We ran PET-OMat-S+D3(BJ) (machine-learned potential) on a sheet of CaThBr6 (Pmma) (1 layer) (remark: doubtful: a label or description may not fit the structure that was computed) and found that its cleavage energy is 0.24 J/m².
When a sheet of trigonal ordered ZrSe$_{0.5}$Te$_{1.5}$ (P$\bar{3}$m1, No. 164) (2 monolayers) is calculated with rVV10, the cleavage energy is 0.43 J/m².
We ran r²SCAN+rVV10 on a sheet of Cu2CrS4 (P-42m) (1 layer) and found that its cleavage energy is 0.32 J/m².
When a sheet of triclinic Cl2 Nb1 Se2 (P$\bar{1}$, No. 2) (2 monolayers) is calculated with PET-OMat-S+D3(BJ) (machine-learned potential), the cleavage energy is 0.31 J/m².